We ran PBEsol+DMFT on HfNiCuIn in F-43m and found that its computed band gap is 0.00 eV.
We ran PBE0 on Ba2CdAs2 in Cmc21 and found that its computed band gap is 1.63 eV.
When Ga₂SeS in No. 160 is calculated with r2SCAN-L, the computed band gap is 1.58 eV.
We ran r2SCAN+D3(BJ) on Nb₆VZr₅ in No. 44 and found that its computed band gap is 0.00 eV.
We ran HSE12+SOC on InNi₄Zr in No. 216 and found that its computed band gap is 0.00 eV.
When Zr₂Cu₄Se₃S₃ in No. 8 is calculated with HSE06, the computed band gap is 1.36 eV.
When ZrGe in No. 216 is calculated with HSE06, the computed band gap is 0.52 eV. Experiment gives ZrGe (Pnma) a band gap of 0 eV (metallic, no gap).
We ran DD-PBE0 on Sc₃Cd₃As₃Se₂S in No. 8 and found that its computed band gap is 2.35 eV.
When ZnGaHf in No. 74 is calculated with SG4, the computed band gap is 0.00 eV.
We ran B1WC on ScGdO₃ in No. 62 (+2% uniaxial deformation along [100]) and found that its computed band gap is 5.64 eV.
When MnFeF6 in R-3 is calculated with BLYP (remark: not the ground state), the computed band gap is 0.00 eV.
We ran r²SCAN on Lu₂S₂Te in No. 71 (with the lattice vectors of Sc₂S₂Te) and found that its computed band gap is 1.43 eV.